Crystal & Case & Theory & Remark & E$_{act}$ with respect to the molecule's most favorable state next to the bond [eV] \\
\hline
low-density amorphous form of SiO$_{2}$ & reaction Si-O + H2 → Si-H + H-O of one molecule with one Si-O bond, at the bond with the lowest transition state found & r2SCAN+rVV10 & barely checked against measurements; the glass is a bond-switching model; probably about 0.2 eV too low, to judge by coupled cluster on molecules & 2.08 \\